Simulation summary

According to SG4, NaAg3Cl2I2 (C2) has an electron effective mass of 0.27 m_e.

At the r²SCAN+D3(BJ) level, rhombohedral AsSeBr (R3m) shows a volume of 26 Å³/atom.

At the HSE06+D3(BJ) level, ReWSe3Te (P3m1) shows a density of states within about 0.2 eV of the Fermi level of 0.339 states/eV per atom.

According to r²SCAN, cubic Mn-Fe-In compound MnFeIn2 (Fm-3m) has a formation energy of 0.2 eV/atom.

According to HSE, Cd2SnTe2Se2 (P2) (at 6 GPa) has a calculated smallest direct gap of 0.938 eV.

According to r²SCAN, SnSi3 (P-4m2) has a calculated band gap of 0.4 eV.

According to PBEsol+SOC, Ti4MoCo3 (P4/mmm) has a density of states within about 0.2 eV of the Fermi level of 0.953 states/eV per atom.

According to HSE, orthorhombic Be4Se3S (Amm2) has a calculated smallest direct gap of 4.225 eV.

According to PET-OMAD-S (machine-learned potential), orthorhombic HfPb2GeO8 (Cmm2) has a volume of 12 Å³/atom.

At the r²SCAN level, Ga2AlAs3 (P31m) shows a formation energy of -0.5 eV/atom.

At the optB86b-vdW level, Nb6Cr (C2/m) (+1% uniaxial strain along [100]) shows a density of states within about 0.2 eV of the Fermi level of 1.295 states/eV per atom.

At the PBEsol+DMFT level, tetragonal Y-Ti-In-Al compound YTiInAl (P4mm) (remark: not the ground state) shows a largest lasting moment of a d shell in the paramagnet of 0.653 μB, a largest instantaneous moment of a d shell of 1.754 μB and a mass enhancement of the quasiparticles of 1.570.